Computed values

We ran r2SCAN+rVV10 on the reaction Ru(EtCp)(NC4H4) → C11H12NRu* + H* (by C-H scission; Ru(EtCp)(NC4H4) = (ethylcyclopentadienyl)(pyrrolyl)ruthenium) at a full inhibitor layer of acetylacetone (enol) (bound by Hacac → C5H7O2* + ½ H2; 2.5 per nm²) on bare Ru(0001) (1.57 nm² cell) (remark: not checked against measurements; a spectator ligand has slipped on or left its metal; other bonds change too; the inhibitors move aside, over an unknown barrier) and found that its reaction energy (from the separated reactants to the adsorbed products) is 0.73 eV. We ran r2SCAN+rVV10//rev-vdW-DF2 on *Al(CH3)2Br → *Al(CH3)2 + *Br over Mo(111) (remark: this method puts whole depositions too far uphill) and found that its reaction energy (each species adsorbed separately) is -0.31 eV.